Within r2SCAN molecular dynamics, the recoil ejection of Al from the surface of unterminated α-Al2O3(0001) (velocity given to the outermost Al atom at 50° from the outward normal, random unshadowed azimuth, Al-O bonds to the surface: 3, 1.37 nm² cell, T = 0 K) (remark: not checked against measurements) is found to have an estimated asymptotic outward kinetic energy of Al for an initial recoil energy of 24.06 eV of 0.42 eV and an estimated asymptotic outward kinetic energy of Al for an initial recoil energy of 31.75 eV of 4.91 eV.